The (010) surface of Ga3P2As (Imm2) (11.7 Å film) was studied in DFT-LDA, where its ionization energy equals 5.20 eV.
Neutral antisite aluminum on the nickel sublattice (Al_Ni) (12-fold site) in Al₅Ni₂ (P6₃/mmc, No. 194) (28-atom supercell) was studied in r²SCAN, where its density of states within about 0.4 eV of the Fermi level equals 0.315 states/eV per atom.
A sheet of α-SnSe (Pnma) (3 layers) was studied in rev-vdW-DF2 (remark: doubtful), where its cleavage energy equals 0.47 J/m2.
A sheet of AlInSTe₂ was studied in GGA-PBE, where its lattice constant a equals 3.914 Å, its mean distance to the nearest neighbour equals 2.725 Å, its height between the outermost atoms equals 6.719 Å and its mean distance from In to its 6 nearest neighbours equals 2.961 Å.
ordered Al₀.₆In₀.₂Ga₀.₂P₀.₆As₀.₄ (Pm, No. 6) was studied in MS2 (remark: doubtful: it includes the strain energy of another functional's geometry), where its energy of mixing from In4GaP3As2 and Al4GaP3As2 in the R3m structure equals 7.478 meV/atom.
MoIrO₅ (Amm2, No. 38) was studied in PET-OMAD-S (machine-learned potential), where its volume equals 12.9 Å³/atom.
Within WC, a neutral gallium vacancy (V_Ga) (site 3 of 3) in Ga₇Te₁₀ (R32, No. 155) (34-atom supercell) is found to have a calculated widest gap near the Fermi level of 0.929 eV and a calculated gap between filled and empty levels of 0.000 eV.
SnSiO4 (Pmn21) was studied in PBE+U, where its volume equals 10.2 Å³/atom.
Within DFT-LDA, Al substituting for Si (site 3 of 4) in SiO2 (C2) (12.5% Al) is found to have a net spin moment of the cell of 1 μB and a largest spin moment on one atom of 0.253 μB.
Within GGA-PBEsol, CrWO₆ (P4cc, No. 103) is found to have a density of 5.566 g/cm³, a mean distance to the nearest neighbour of 1.730 Å, a lattice constant a of 4.968 Å, a lattice constant c of 8.021 Å and a mean distance from Cr to its 5 nearest neighbours of 1.746 Å.
Within r²SCAN, neutral antisite tin on the silicon sublattice (Sn_Si) (site 3 of 4) in ordered Sn₀.₂Si₀.₈C (R3m, No. 160) (30-atom supercell, elemental reference states) is found to have a defect formation energy of 2.39 eV.
A neutral nitrogen vacancy (V_N) (site 6 of 6) in ordered SnGe₁.₅Si₀.₅N₄ (Cm, No. 8) (28-atom supercell, elemental reference states) was studied in optB88-vdW (remark: doubtful: it includes the strain energy of another functional's geometry), where its defect formation energy equals 1.90 eV.
Within DFT-LDA, the (112̄0) LaNaO₂ surface (R3̄m, No. 166) (d_slab = 7.2 Å) is found to have a surface energy of 1.15 J/m2.
A sheet of beta-PbO (Pbcm) (2 layers) was studied in DFT-LDA, where its electron affinity equals 2.76 eV.
Within r²SCAN, neutral antisite arsenic on the aluminum sublattice (As_Al) in WZ AlAs (36-atom supercell) is found to have a calculated widest gap near the Fermi level of 0.926 eV and a calculated gap between filled and empty levels of 0.926 eV. In the lab, undoped AlAs (F-43m) shows a band gap of 2.15 eV (300 K).
Within SevenNet-l3i5 (machine-learned potential), B₈P₃N₅ (Cm, No. 8) (remark: doubtful: it relaxed to a cell whose proportions differ from the given one's by over 8%) is found to have a volume of 8.1 Å³/atom.